Computed values

At the ωB97M-V/SMD//B3LYP-D4 with no outer waters level, the TaO(C₂H₄NO₂)(OH)₄²⁻ ion in water solution (distorted octahedral, singlet, ligand bound by 1 amine N; ligand, in any protonation state: glycinate) shows an intrinsic atomic orbital charge on Ta of 1.87 e, an intrinsic atomic orbital charge on the glycinate ligand of -0.78 e, a mean intrinsic atomic orbital charge per hydroxide ligand of -0.55 e, an intrinsic atomic orbital charge on the oxo ligand of -0.90 e and an intrinsic atomic orbital charge on the most positive H of 0.392 e.